DFT results

TlAlPAs [P-4m2] by r2SCAN+D3(BJ) -> effective mass of electrons 0.06 m_e
cubic Ba$_2$TiPtO$_6$ [Fm-3m, no. 225] by r²SCAN -> B$_0$ 179 GPa